Calculated properties

Crystal & Space group & Case & Method & Result \\
\hline
eta-Ni$_3$Ti & P6$_3$/mmc, hexagonal & (0001) slab, 10.4 Å thick film & r2SCAN+rVV10 & calculated band-gap energy 0.00 eV \\
BiVP2Br2 & Pm & - & PBE+D3(BJ) & mean interlayer d-spacing 5.742 angstrom \\
GeSc2SeTe3 & Imm2 & (100) surface, 5.8 Å film & DFT (r2SCAN) & electron affinity χ 4.02 eV \\
w-indium nitride & - & (11-20) slab, 9.0 Å thick film & DFT (PBE) & average distance from each atom to its closest neighbor 2.140 angstrom; film thickness measured between the outermost atomic centers 7.258 angstrom; minimum atomic pair distance r$_{min}$ 2.084 angstrom \\